{"formula": "transition state of the gas-phase reaction Hf(N(CH3)2)3Cp + cyclo[CH2SiH2CH2SiH2] → Hf(CH2SiH2CH2SiH2(cyclo[CHCHCHCHCH]))(N(CH3)2)3", "case": "singlet path; second reactant: a molecular model of a carbosilane ring of two Si; surface modeled: a low-k organosilicate", "xc": "ωB97X-D3(BJ)", "remark": "another of the model's groups binds in the highest saddle, which may lie too low", "C-Si Mayer bond order (additional bond between the two reactants)": 0.21, "total Hirshfeld charge on the first reactant's atoms [e]": -0.05}